Calculated properties

cubic AlAs (space group F-43m), O on As's site at the As core of the 90° Shockley partial, Burgers vector 1/6⟨112⟩, line along ⟨110⟩, glide plane (111), core structure: glide set, with the double-period reconstruction, one defect per 16.1 Å of line / r2SCAN meta-GGA / d_min(O–X) in bulk, X = any neighboring atom, charge state +1: 1.93 Å / q_Löwdin(O), bulk, defect charge +1: -0.80 e